Computed values

We ran harmonic transition-state theory on RPBE//rev-vdW-DF2 on the reaction MoO2Cl* → MoO2* + Cl* on Mo(111) and found that its log10 of the forward rate constant in s⁻¹ (200 °C) is 11.1, its log10 of the forward rate constant in s⁻¹ (300 °C) is 11.4, its log10 of the forward rate constant in s⁻¹ (400 °C) is 11.7 and its log10 of the backward rate constant in s⁻¹ (300 °C, per site at unit coverages) is 10.6.